HSE06@PBE predicts that LaYO₃ (lanthanum yttrium oxide) (space group P3̄m1) (-0.8% biaxial strain in the (0001) plane) has a computed band gap of 5.73 eV. DFT (PBEsol) gives Ca₂SnZrO₆ (space group Fm3̄m) (at 10 GPa) a computed band gap of 4.13 eV. PBE+D3(BJ) predicts that WMoSe₂Te₂ (space group P3m1) (-2.4% uniaxial strain along [1-100]) has a computed band gap of 0.44 eV. DFT (PBE) predicts that HfTiO₄ (hafnium titanate) (space group Pmmn) (at 8 GPa) has a computed band gap of 2.33 eV. In the lab, HfTiO4 (orthorhombic, Pbcn) shows an optical gap of 3.42 eV (film, annealed, indirect allowed transition, XPS Hf:Ti 0.38:0.62, optical absorption). DFT (PBE) gives In₄ISe₂S (space group Cm) a computed band gap of 0.00 eV. hybrid DFT (HSE06) gives a two-dimensional (2D) nanosheet of GeBi₂Te₄ (+2% uniaxial strain along a shortest lattice vector, other dimensions held) a computed band gap of 1.25 eV. DFT (PBE) gives HfSiO₄ (hafnium orthosilicate) (space group Ima2) a computed band gap of 4.49 eV. Measurements on HfSiO4 (amorphous) find a band gap of 6.0 eV. PBEsol0 predicts that SnSiC₂ (space group P3m1) (-0.75% biaxial strain in the (0001) plane) has a computed band gap of 3.30 eV.